Computed values

germanium dioxide, (101)-cut slab, about 7 Å thick by PBE0@PBE → calculated band gap 3.55 eV
orthorhombic TiSiGe (F222, No. 22), (110) surface plane, 8.4 Å film by optB88-vdW (remark: doubtful: it includes the strain energy of another functional's geometry) → surface energy 1.88 J/m2
Na2PtO3 (Fddd), Ga substituting for Pt, 1 in 4 by revTPSS → largest spin moment on one atom 0.215 μB
HfWCo (Fmmm), (110) surface, 6.4 Å film by PBEsol → density of states within about 0.2 eV of the Fermi level 1.078 states/eV per atom
monoclinic Hf2ZrS2Se4 (Cm, No. 8), nanosheet, 1 layer by PET-MAD-S 1.6 (machine-learned potential) (remark: doubtful: it includes the strain energy of another functional's geometry) → formation energy -1.62 eV/atom
rock-salt lithium chloride (Fm-3m, No. 225), (001) surface plane, 7.7 Å film by LAK (remark: doubtful: it includes the strain energy of another functional's geometry) → surface energy 0.22 J/m2
monoclinic Ta2NbVO10 (Pm, No. 6) by revPBE → calculated band gap 1.49 eV
B6N3As2P (P31m), (10-10) surface, 13.4 Å film by PBEsol → ionization energy 4.28 eV
monoclinic HfPtS4 (P2/m, No. 10), nanosheet, 1 layer by PBEsol → electron affinity 5.23 eV
tetragonal LiFeP (P4/nmm, No. 129), Mn dopant on a Fe site (Mn_Fe), 1 in 8 by PBEsol → lattice constant a 3.650 Å, lattice constant c 5.912 Å, mean distance from the doped site to its 4 nearest neighbours 2.241 Å, change in volume per atom 0.220 %
AlGaZnO4 (Imma), Sb substituting for Zn, 1 in 4 by r2SCAN → net spin moment of the cell 1 μB, largest spin moment on one atom 0.100 μB
monoclinic ordered Cd0.75Zn0.25Se0.5Te0.5 (Cm, No. 8) by rSCAN → calculated smallest direct gap 0.834 eV